DFT results

Co in P63/mmc, step along the [-12-10] direction, of the type produced by an offcut toward (0001), on the (10-11)-oriented surface, one-layer step derived from non-reconstructed vicinal (10-12), 5.5 Å terraces capped by a narrowly spaced plane pair, energetically preferred edge termination at the PBEsol level, its lowest-coordination site being Co with 7 nearest neighbors, results for the Co atom having 7 neighbors inside a 2.92 Å radius; DFT-PBEsol; outward displacement from the bulk site (normal to the vicinal surface): -0.10 Å; mean change in its bond lengths from the bulk: -2.0 %; centre of its occupied d states (relative to the Fermi level): -2.04 eV; atomic magnetic moment: 1.83 μB
Si(100)-(2×1), with one H on each dimer atom, band of the rock of CH3 bonded to Al (the higher in wavenumber of 2 such; one mode per cell) at the reacting site after the step Si-H* + AlMe3 → Si-AlMe2* + CH4, 1.2 nm² cell; r²SCAN+rVV10 (remark: not checked against measurements; the product may have lower forms); infrared intensity (per cell, field normal to the surface): 85 km/mol
the reaction Rh(acac)(cod)* + O* → Rh(cod)* + CH3C(O)2CHC(CH3)O* on Rh(100), acac: acetylacetonate, cod: 1,5-cyclooctadiene; rev-vdW-DF2 (remark: this method puts whole depositions too far uphill); reaction energy (each species adsorbed separately): 0.29 eV
a-InGaZnO4 (cooling rate 3 K/ps), Ga atom (with a share of the trapped electrons; neighbours O at 1.88, 1.93 and 1.94 Å; nearest metal Zn at 2.40 Å; 1.53 Å from the defect) at an O vacancy with one H 3.6 Å away (charge -1; as H on metal; the missing O was bonded to 2 In and 1 Zn; the metals nearest to the vacant site are Zn at 1.4 Å, Ga at 1.5 Å, In at 2.4 Å, Zn at 2.9 Å and Zn at 3.5 Å); HSE06 ΔSCF on r²SCAN geometries (remark: not checked against measurements; a learned potential made the glass; metals trap two of the electrons, and in HSE06 such forms are almost never as stable as charge +1; without the cell's charged background, about 0.2 eV higher per unit of positive charge); core-level Ga 2p binding-energy shift (relative to its element's mean in the defect-free film): -0.41 eV